Calculated properties

Q: What does HSE (32% exact exchange) give for germanium-doped Al$_{35}$Ga$_{13}$N$_{48}$ subjected to −2% strain?
A: The ΔE vs. unstrained binaries is 51 meV per cation.

Task: estimate the HSE (32% exact exchange) result for carbon in Al$_{22}$Ga$_{22}$B$_{4}$N$_{48}$.
Answer: ΔE vs. unstrained binaries 162 meV per cation